Computed values

## Cu3O2F2 (P2_1/c, no. 14), (010) facet, 12.0 Å thick film
DFT-PBEsol results
remark: doubtful: two programs disagree under PBEsol
net spin moment: 0.14 μ_B/atom

## SrMnTeO6 (P312, no. 149), (11-20) facet, 10.2 Å thick film
DFT-HSE06 results
net spin moment: 0.33 μ_B/atom

## NbFeCoGa (F-43m, no. 216)
DFT-PBEsol results
net spin moment: 0.25 μ_B/atom

## FrRbMnF6 (F-43m, no. 216), (110) facet, 6.3 Å thick film
HISS results
net spin moment: 0.33 μ_B/atom

## CoNiGe, film with its surfaces parallel to the (10-10) planes, ~11 Å thick, indexed on the ordered crystal's axes
DFT (LDA) results
net spin moment: 0.17 μ_B/atom

## NiNbGe2 (P4/nmm, no. 129), (101) facet, 10.1 Å thick film
HSE12s results
net spin moment: 0.36 μ_B/atom

## Cs4RuO4, film with its surfaces parallel to the (010) planes, thickness ≈ 13 Å, indices referred to the ordered cell, S substituted for the outermost O
DFT-PBEsol results
remark: doubtful: the cells may differ in a second way, such as a distortion that only some of them made, so their differences needn't come from the stated change
net spin moment: 0.14 μ_B/atom

## CrPt5 (P4/mmm, no. 123), (101) facet, 10.6 Å thick film
DFT-r2SCAN results
net spin moment: 0.51 μ_B/atom

## Ni2H (P-3m1, no. 164)
r²SCAN+rVV10 results
net spin moment: 0.24 μ_B/atom

## GdCuGa3 (I4mm), (100) surface, 8.2 Å film
HSE12 results
net spin moment: 1.42 μ_B/atom

## rhombohedral perovskite LaNiO3, (11-20) facet, 5.4 Å thick film
DFT-r2SCAN results
net spin moment: 0.20 μ_B/atom

## Fe5Ir (Cmmm), (010) surface, 13.0 Å film
DFT-PBEsol results
net spin moment: 2.30 μ_B/atom

## MnB4 (manganese tetraboride) (Pnnm, no. 58)
DFT-r2SCAN results
net spin moment: 0.14 μ_B/atom

## BaYbLuNiO5 (Imm2, no. 44)
DFT-PBEsol results
remark: 4f moments left out
net spin moment: 0.12 μ_B/atom

## FeCo2Pt (I-4m2, no. 119), (100) facet, 5.4 Å thick film
HISS results
net spin moment: 1.94 μ_B/atom

## FeTa2S6 (C2/m, no. 12), isolated sheet, 2 ML
DFT-HSE06 results
net spin moment: 0.22 μ_B/atom

## Na4NiPdCr2F14 (C2/m, no. 12)
DFT-r2SCAN results
remark: doubtful: a missing or small moment may come from starting with too little spin, or none
net spin moment: 0.45 μ_B/atom

## HfMn2O3 (P-62c, no. 190)
DFT (LDA) results
net spin moment: 1.20 μ_B/atom

## GdPtSi (I4_1md, no. 109)
DFT-HSE06 results
net spin moment: 2.44 μ_B/atom

## CrB2 (chromium diboride) (R-3m, no. 166), (11-20) facet, 7.2 Å thick film
DFT-r2SCAN results
net spin moment: 0.20 μ_B/atom

## Ti2Pd2Sn (R-3m, no. 166), (0001) facet, 4.7 Å thick film
DFT-r2SCAN results
net spin moment: 0.38 μ_B/atom

## KFeMo2O8 (P-3m1, no. 164), (10-10) facet, 9.8 Å thick film
DFT-r2SCAN results
remark: doubtful: two programs disagree under PBEsol
net spin moment: 0.42 μ_B/atom

## CoPt2Ni3 (P3m1), (11-20) surface, 3.9 Å film
DFT-HSE06 results
net spin moment: 1.00 μ_B/atom

## half-Heusler TbPtSb
v2-sregTM results
net spin moment: 2.00 μ_B/atom

## Fe3AlSi2 (P6/mmm, no. 191)
HISS results
net spin moment: 1.04 μ_B/atom

## MgMnSi (P4/nmm, no. 129), (100) facet, 3.8 Å thick film
HSEsol results
remark: doubtful: the result may owe much to the strain of another method's geometry
net spin moment: 1.26 μ_B/atom

## NpTe (neptunium monotelluride) (Fm-3m, no. 225), (110) facet, 6.5 Å thick film
DFT-PBEsol results
remark: doubtful
net spin moment: 2.34 μ_B/atom

## Ni3Fe (R-3m, no. 166), (11-20) facet, 3.7 Å thick film
HSE12s results
remark: doubtful: the run may have ended in a false, metastable or unconverged electronic or spin state
net spin moment: 1.53 μ_B/atom

## ErH3O3 (P6_3/m, no. 176), (0001) facet, 5.2 Å thick film
DFT-PBEsol results
remark: not the ground state
net spin moment: 0.43 μ_B/atom

## Ag2MnCr2S6 (C2/m, no. 12), (010) facet, 5.1 Å thick film
DFT-r2SCAN results
remark: doubtful: the run may have ended in a false, metastable or unconverged electronic or spin state
net spin moment: 0.64 μ_B/atom

## Mn2GeSe4 (I-42m, no. 121), (101) facet, 10.1 Å thick film
DFT-HSE06 results
remark: not the ground state
net spin moment: 1.43 μ_B/atom

## MnNi4Ge, film with its surfaces parallel to the (100) planes, thickness ≈ 11 Å, indices referred to the ordered cell, Fe substituted for the outermost Ni
DFT-PBEsol results
net spin moment: 0.98 μ_B/atom